Computed values

According to GGA-PBEsol, the (010) surface of Al5PAs3Sb (Imm2) (6.1 Å film) (remark: doubtful: it includes the strain energy of another functional's geometry) has a specific surface energy of 0.82 J/m².
According to GGA-PBEsol, a (010) film of TiPtSi₂ (ca. 9 Å thick, in the ordered crystal's own setting) has a WF of 4.83 eV.
According to GGA-PBEsol, substitutional antimony on the silicon site in Mg₂SnSiO₆ (R3) (1 of 4 replaced) has a net magnetic moment of the simulation cell (spin only) of 0.926 μ_B and a highest spin magnetic moment among all atomic sites of 0.203 μ_B.
According to PBE+D3, a (11-20)-oriented Zn₂AsBr surface (R3m) (4.1-Å-thick slab) has an electron affinity χ of 3.24 eV.
At the HSE06@PBE level, a (010)-oriented Ge₂N₂O surface (Cmc2₁) (8.8-Å-thick slab) shows a theoretical E_gap of 2.88 eV.
According to GGA-PBEsol, CsRbCd₈As₆ (P2/m) has a near-Fermi-level density of states (DOS, window half-width ≈ 0.4 eV) of 0.084 states/eV per atom and a mixing energy relative to RbCd₄As₃ and CsCd₄As₃ in the R-3m structure of 1.423 meV/atom.
According to LDA, TaW₃ (R-3m) has a near-Fermi-level density of states (DOS, window half-width ≈ 0.2 eV) of 0.362 states/eV per atom and a mean Fermi speed of 7.661 10⁵ m/s.
According to GGA-PBE, a (010)-oriented ordered Sc₀.₇₅In₀.₂₅N surface (P2₁/m) (4.9-Å-thick slab) has an average nearest-neighbor distance of 2.104 Å, a distance between the top and bottom atomic planes of the slab of 3.334 Å and a minimum interatomic distance of 1.989 Å.
At the GGA-PBE level, the (100) surface of WVO4 (Cmmm) (10.0 Å film) (remark: doubtful) shows a highest spin magnetic moment among all atomic sites of 1.409 μ_B.
At the MACE-MPA-0 (machine-learned potential) level, TiTa₂Si₆ (C222) shows a ΔHf of -0.51 eV per atom.
At the PBE+D3 level, a neutral selenium-on-tellurium antisite in ordered CdSe₀.₅Te₀.₅ (R3m) (-1.2% biaxial strain in the (0001) plane (cubic {111}), 28-atom supercell) shows a theoretical energy separation between the highest filled and lowest empty states of 0.165 eV.
At the GGA-PBE level, silver at a substitutional site in osmium (Os) (P6₃/mmc) (1 of 36 replaced) shows a unit-cell parameter a of 2.755 Å, a cell length c of 4.363 Å, a mean dopant–neighbour distance over the 12 closest atoms of 2.775 Å and a change in average atomic volume of 0.459 %.